At the r²SCAN+rVV10 level, a monoclinic TiNbCN(110) slab (C2/m, no. 12) (d_slab = 7.8 Å) shows a work function of 3.20 eV.

At the r²SCAN+SOC level, an orthorhombic VPtB(001) slab (Cmcm, no. 63) (d_slab = 4.4 Å) shows a work function of 4.92 eV.

At the HSE06 level, a monoclinic CoPdNi₃(010) slab (Cm, no. 8) (d_slab = 7.6 Å) (remark: doubtful: the cells may be in different spin or electronic states, so their differences needn't come from the stated change) shows a work function of 4.13 eV.

At the r2SCAN level, a tetragonal Ta₃Ge₂(100) slab (P4/mbm, no. 127) (d_slab = 10.2 Å) shows a work function of 4.45 eV.

At the vdW-DF-C09 level, a tetragonal Pd₄Au₄Bi(100) slab (I4/mmm, no. 139) (d_slab = 8.7 Å) shows a work function of 4.75 eV.

According to WC, an orthorhombic YWC₂(110) slab (Pnma, no. 62) (d_slab = 4.3 Å) has a work function of 3.76 eV.

At the HSE06 level, a hexagonal Hf₆GeAs₂(101̄0) slab (P6̄2m, no. 189) (d_slab = 12.4 Å) shows a work function of 3.85 eV.

According to r2SCAN, a slab cut parallel to the (0001) plane of Sc₄Co₂Au (thickness ≈ 14 Å, indices referred to the ordered cell, Y substituted for the outermost Sc) has a work function of 2.34 eV.

According to r2SCAN, a tetragonal AuCu(100) slab (I4₁/amd, no. 141) (d_slab = 11.3 Å) has a work function of 4.63 eV.

At the PBEsol level, a tetragonal BeSiSb₂(110) slab (I4̄2d, no. 122) (d_slab = 10.2 Å) (remark: doubtful) shows a work function of 4.70 eV.

According to v2-sregTM, a tetragonal Pd₃Au(100) slab (I4/mmm, no. 139) (d_slab = 5.9 Å) has a work function of 5.19 eV.

At the PBEsol level, a tetragonal V₂MoO₆(100) slab (P4₂/mnm, no. 136) (d_slab = 7.0 Å) (remark: doubtful) shows a work function of 5.70 eV.

At the r²SCAN+D3(BJ)+SOC level, a L12 YbAl₃(311) slab (d_slab = 7.6 Å) shows a work function of 3.49 eV.

At the r²SCAN+D3(BJ)-ATM level, the (110) surface of Y4AgZn (P4/mmm) (5.0 Å film) shows a work function of 3.06 eV.

According to HSE06, a tetragonal Ni₅Cu(101) slab (P4/mmm, no. 123) (d_slab = 9.6 Å) (remark: doubtful) has a work function of 4.08 eV.

According to WC, the (110) surface of Ti3MoSi4 (Cmc21) (11.7 Å film) has a work function of 4.46 eV.

At the HSE06 level, a rock salt GdBi(001) slab (d_slab = 15.7 Å) shows a work function of 4.03 eV.

According to HISS, a tetragonal Ta₂W₂VC₅(110) slab (I4/mmm, no. 139) (d_slab = 4.4 Å) has a work function of 3.58 eV.

According to PBEsol, the (001) surface of Pd4Te (P-421c) (11.5 Å film) has a work function of 4.75 eV.

According to r2SCAN, a ThCr2Si2-type BaRu₂As₂(101) slab (d_slab = 7.8 Å) has a work function of 4.15 eV.

At the PBEsol level, an orthorhombic La₂NiSn₄(010) slab (Amm2, no. 38) (d_slab = 4.5 Å) shows a work function of 3.26 eV.

According to LDA, a fluorite-type PtSn₂(110) slab (d_slab = 9.1 Å) (remark: doubtful) has a work function of 4.66 eV.

At the optB88-vdW level, a rhombohedral BaIr₂PdGa₄(112̄0) slab (R3̄m, no. 166) (d_slab = 10.6 Å) shows a work function of 3.62 eV.

At the r²SCAN+rVV10 level, the (100) surface of Mn2CoAl2B2 (Cmmm) (4.3 Å film) shows a work function of 4.40 eV.

According to HSE06, a monoclinic Pt₅P₂(001) slab (C2/c, no. 15) (d_slab = 3.7 Å) (remark: doubtful) has a work function of 5.01 eV.

At the PBEsol level, a tetragonal LaRu₂Sb₂(101) slab (I4/mmm, no. 139) (d_slab = 4.1 Å) shows a work function of 4.46 eV.

At the PBEsol level, a tetragonal CaMgGa₂Al(100) slab (I4̄m2, no. 119) (d_slab = 10.6 Å) shows a work function of 3.94 eV.

According to optB88-vdW, an orthorhombic ordered W₀.₅Mo₀.₅(010) slab (Cmme, no. 67) (d_slab = 8.9 Å) has a work function of 4.53 eV.

At the PBEsol level, a stannite-type Cu₂HgGeS₄(100) slab (d_slab = 8.2 Å) shows a work function of 5.70 eV.

According to PBEsol+D3(BJ), an orthorhombic Ga₂BiSbO₈(100) slab (Cmmm, no. 65) (d_slab = 9.7 Å) has a work function of 7.09 eV.

According to PBEsol+D3(BJ), an orthorhombic Ag₂Te₃(010) slab (Immm, no. 71) (d_slab = 4.3 Å) has a work function of 4.16 eV.

According to rMS-RPBEl, a tetragonal HfNbSn(100) slab (I4/mmm, no. 139) (d_slab = 8.0 Å) has a work function of 4.11 eV.